Computed values

r²SCAN gives CsZnF3 (#194) (temperature: 300) a r2SCAN-BTE phonon thermal conductivity at room temperature, maximised over all directions of 5.06 W/m·K, a minimum over directions of the r2SCAN lattice thermal conductivity (LTC) at room temperature of 0.79 W/m·K, a ratio of the largest to the smallest principal lattice thermal conductivity at room temperature calculated with r2SCAN of 6.4, a Tr(κL)/3 of the isotopically pure material at room temperature (BTE, r2SCAN functional) of 2.29 W/m·K, an average phonon linewidth-to-frequency ratio at room temperature from the Boltzmann transport equation with r2SCAN of 6.4 % and a phonon MFP at 50% of cumulative κL at room temperature from the Boltzmann transport equation with r2SCAN of 9.0 nm.